compound  symmetry  case  theory  remark  log10 of the solubility in C atoms per host atom (100 °C)  log10 of the solubility in C atoms per host atom (400 °C)  log10 of the solubility in C atoms per host atom (800 °C)
gold (Au)  #225  C interstitial defect, under 1 bar each of CH4 and H2, if no compound forms  r2SCAN+rVV10 on rescaled r2SCAN geometries  the same calculation in r2SCAN missed its lab check on heats of solution  -63.8  -32.9  -18.3